* PbTe2 (space group I4/mcm, tetragonal), Br_Te, substituted fraction x = 1/16: r2SCAN lattice constant a 7.074 Å, unit-cell parameter c 8.162 Å, average nearest-neighbor distance at the doped site 3.276 Å, atomic volume change ΔΩ/Ω_0 0.629 %
* AcClS(110) (space group F-43m, cubic), t_film = 7.4 Å: r2SCAN E_vac − E_CBM 1.44 eV
* Al3AsSb2 (space group Pm, monoclinic), Mg_Al (site 4 of 6), substituted fraction x = 1/12: r2SCAN computed widest DOS gap near the Fermi level E_F 1.033 eV, computed HOMO-LUMO gap 0.000 eV
* antiperovskite Co3SnC (space group Pm-3m), B substituting for C, 1 in 7: PBEsol mean density of states in a window of roughly ±0.4 eV centred on E_F 0.870 states/eV per atom, spin polarization around the Fermi energy -4.18 %, largest local magnetic moment (spin contribution) 0.345 μB